First-principles data

amorphous multicomponent oxide with In, Ga and Zn cations in a mole ratio of 2:3:1, O atom (bonded to 1 In and 2 Ga; to 1 In and 3 Ga without the defect; 3.68 Å from the defect) at an O vacancy holding two H (charge +2; as one H on metal and a hydroxyl; the missing O was bonded to 2 In and 2 Ga; nearest metals Ga at 1.9 Å, Ga at 2.4 Å, In at 2.5 Å, In at 3.0 Å and In at 3.4 Å); r2SCAN (remark: not checked against measurements; a learned potential made the glass; without the cell's charged background, about 0.2 eV higher per unit of positive charge; with the core hole its sign may differ); O 1s XPS binding energy shift (initial-state approximation) referenced to the mean of all O sites in the defect-free film 0.58 eV; O 1s BE shift (initial state only, same atom, defective minus pristine) 0.10 eV
amorphous Ga-Zn mixed oxide with a molar Ga-to-Zn ratio of 5:1, O atom (bonded to 3 Ga; 2.96 Å from the defect) at interstitial H (charge -1; as H on metal; nearest metals Ga at 1.5 Å, Ga at 2.7 Å, Ga at 2.8 Å, Ga at 3.2 Å and Zn at 3.4 Å); r2SCAN (remark: not checked against measurements; a learned potential made the glass; usually not the lowest form at this charge; without the cell's charged background, about 0.2 eV higher per unit of positive charge; with the core hole its sign may differ); O 1s XPS binding energy shift (initial-state approximation) referenced to the mean of all O sites in the defect-free film 0.24 eV; O 1s BE shift (initial state only, same atom, defective minus pristine) 0.04 eV